{"compound": "low-density non-crystalline InGaZnO4 (mass density 4.75 g/cm³)", "system": "O atom (bonded to 3 In; 3.43 Å from the defect) at interstitial H (charge -1; as H on metal; nearest metals In at 1.8 Å, Ga at 3.0 Å, Ga at 3.0 Å, In at 3.0 Å and Zn at 3.1 Å)", "method": "DFT (r2SCAN)", "remark": "such values missed their lab check; a learned potential made the glass; usually not the lowest form at this charge", "quadrupole coupling C_Q of ¹⁷O [MHz]": 5.01, "field-gradient asymmetry η": 0.54}